{"formula": "gas-phase dissociative ionization e⁻ + BMe3(NHMe2) → BMe2(NHMe2) + CH3⁺ + 2 e⁻", "xc": "ωB97M-V//ωB97X-D3(BJ)", "remark": "not checked against measurements", "thermochemical threshold energy at 0 K [eV]": 13.91}
{"formula": "wurtzite ZnO alloyed with Be at 25% of the cation sites", "case": "(0001) thin film, -2% epitaxial strain, one Zn36Be12O48 SQS supercell, lowest unconstrained path found for ferroelectric switching of 48 f.u.", "xc": "HSE06 on r2SCAN+rVV10 geometries", "computed band gap (at the transition state) [eV]": 3.4}
{"formula": "amorphous Ga-Zn oxide (Ga:Zn = 1:2)", "case": "O atom (bonded to 1 Ga and 2 Zn; 3.45 Å from the defect) at an O vacancy holding one H (charge -1; as H on metal; the missing O was bonded to 1 Ga and 2 Zn; nearest metals Zn at 1.5 Å, Ga at 1.6 Å, Zn at 1.9 Å, Ga at 3.2 Å and Zn at 3.2 Å)", "xc": "r²SCAN", "remark": "such values missed their lab check; a learned potential made the glass; metals trap two of the electrons, and in HSE06 such forms are almost never as stable as charge +1; the sign means little, as η is near 1", "quadrupole coupling C_Q of ¹⁷O [MHz]": 4.67, "field-gradient asymmetry η": 0.92}
{"formula": "elementary step CH3CH2I* → CH2CH2I* + H* on F-covered Ir(111) with 11.6 preadsorbed F atoms per nm²", "case": "periodic surface cell of 1.03 square nanometres", "xc": "optB88-vdW//rev-vdW-DF2", "remark": "not checked against measurements", "reaction energy (each species adsorbed separately) [eV]": 0.09}
{"formula": "α-cristobalite SiO2(101) with a single-silanol density of 4.9 nm⁻²", "case": "band of the O-H stretch of OH bonded to Si (2 modes per cell) at the reacting site after the step O-SiMe3* + WF6 → O-WF5* + SiMe3F (earlier: SiMe3(NMe2) binds at O-H and loses NMe2 as HNMe2), slab model with a cell area of 1.6 nm²", "xc": "r2SCAN+rVV10", "remark": "such values missed their lab check in r2SCAN+rVV10; the product may have lower forms", "harmonic wavenumber (intensity-weighted mean) [cm-1]": 3813, "anharmonic wavenumber (Morse estimate) [cm-1]": 3627, "harmonic wavenumber with D in place of H [cm-1]": 2777}
{"formula": "antipolar Pbca ZrO2 co-doped with 6.25% Sc on the cation sublattice and 3.12% Cl on the anion sublattice", "case": "unstressed, disorder represented by a single Zr30Sc2O62Cl2 quasirandom cell", "xc": "LDA", "remark": "not checked against measurements", "shortest edge of the pseudocubic cell [Å]": 5.007, "middle edge of the pseudocubic cell [Å]": 5.052, "longest edge of the pseudocubic cell [Å]": 5.236}
{"formula": "amorphous In-Ga-O with In:Ga = 1:1", "case": "Ga atom (neighbours O at 1.81, 1.88 and 1.97 Å; H at 1.56 Å; nearest metal Ga at 2.77 Å; 1.56 Å from the defect) at an O vacancy holding one H (charge -1; as H on metal; the missing O was bonded to 1 In and 2 Ga; nearest metals Ga at 2.0 Å, Ga at 2.2 Å, In at 2.3 Å, In at 2.8 Å and In at 3.5 Å)", "xc": "LAK ΔSCF on r2SCAN geometries", "remark": "not checked against measurements; a learned potential made the glass; metals trap two of the electrons, and in HSE06 such forms are almost never as stable as charge +1; includes a lasting rearrangement of the glass; without the cell's charged background, about 0.2 eV higher per unit of positive charge", "core-level Ga 2p binding-energy shift (relative to its element's mean in the defect-free film) [eV]": 0.36}
{"formula": "the reaction Mo(CH2CHCHCH2)3* + O* → Mo(CH2CHCHCH2)2* + CH2CHCH(CH2)O* on Mo(110)", "xc": "r2SCAN+rVV10//rev-vdW-DF2", "remark": "this method puts whole depositions too far uphill", "reaction energy (each species adsorbed separately) [eV]": 1.46}